Calculated properties

bare Mo(110) vs. a-SiO2 (4.1 OH/nm²), initial uptake of tricarbonyl(cycloheptatriene)molybdenum after the inhibitor ethanol (100 Pa; a full layer wherever it stays), precursor partial pressure 10 Pa by transition-state theory on r2SCAN+rVV10 (no better than guessing on published processes) (remark: this method missed its lab check on sticking probabilities; first steps on ideal surfaces, not a film's selectivity; one patch of a glass that a learned potential made; the limits are for a further step that takes 1 s or no time; the slab has a lower form; this approach missed its lab check on selectivity; uptake on Mo(110) is rough; uptake on SiO2 may be too low) → lower limit of log10 of the uptake-rate ratio Mo(110)/SiO2 at 250 °C -12.1, lower limit of log10 of the uptake-rate ratio Mo(110)/SiO2 at 350 °C -10.5, upper bound on log10 of the uptake-rate ratio, Mo(110) to SiO2, at 250 °C -9.4, upper bound on log10 of the uptake-rate ratio, Mo(110) to SiO2, at 350 °C -6.2